1. B20 CoGe (space group P213), at 20 GPa: RPBE (remark: without LO-TO splitting) highest zone-center phonon frequency 327 cm-1
2. ordered Cd0.2Zn0.8S (space group R3m, rhombohedral), biaxial ε∥ = +2.4%, (10-10) plane: DFT (PBE) volume 21.5 Å³/atom